DFT results

DFT-HSE06 gives a Si dangling bond (backed by two O and one Si) with added F near the interface of SiO2 on Si(111) (in the amorphous SiO2, 1.4 Å away from interface 1) (remark: one site in one model) a net spin moment (charge state 0) of 0.00 μB, a length of the F atom's shortest bond, to Si (charge state 0) of 1.61 Å and an intrinsic atomic orbital (IAO) charge of the F atom (charge state 0) of -0.54 e.
DFT-HSE06 predicts that C on Si's site near the interface of SiO2 on 4H-SiC(1-100) (1.1 Å into the 4H-SiC from interface 1, at a site bonded to 3 C + 1 O) (remark: one site in one model; its rebonding leaves an atom further out short of a bond) has a net spin moment (charge state +2) of 0.00 μB, a length of the C atom's shortest bond, to C (charge state +2) of 1.481 Å and an intrinsic atomic orbital (IAO) charge of the C atom (charge state +2) of 0.18 e.